DFT results

formula & symmetry & functional & volume-specific absorption cross-section σ_abs/V of a small sphere in H₂O (400–700 nm) [μm²/μm³] & volume-specific absorption cross-section σ_abs/V of a small sphere in H₂O (700–1350 nm) [μm²/μm³] \\
\hline
cubic ZrRhZnIn & F-43m & r2SCAN & 11 & 2.8 \\
hexagonal Hf6ZnAl2 & P-62m & r2SCAN & 17 & 5.0 \\
orthorhombic MgRuIn & Cmcm & r2SCAN & 14 & 6.1 \\
monoclinic CaZr5N6 & C2/m & r2SCAN & 50 & 2.3 \\
Ti2RuGe2 & P4/mbm & r2SCAN & 12 & 5.0 \\
tetragonal SrMgAgGe2 & I-4m2 & r2SCAN & 14 & 9.9 \\
monoclinic Zr6C3O2 & C2/m & r2SCAN & 23 & 5.3 \\
tetragonal Sc2CoAl8 & P4/mmm & r2SCAN & 12 & 4.9 \\
tetragonal Hf2FeIr & P4/mmm & r2SCAN & 13 & 6.7 \\
orthorhombic TiFeSi2 & Pbam & r2SCAN & 12 & 5.1 \\
Pt5InTe & P4/mmm & r2SCAN & 14 & 3.6 \\
hexagonal Th3Ni5 & P-62m & r2SCAN & 12 & 5.0 \\
Ba2SrPt4Sn3 & P-4m2 & r2SCAN & 23 & 7.6 \\
cubic CaPtBi & F-43m & r2SCAN+rVV10 & 14 & 13 \\
tetragonal CaCoB & P4/nmm & r2SCAN+rVV10 & 28 & 10 \\
Ba2GaSb2 & C2/m & r2SCAN+rVV10 & 12 & 5.0 \\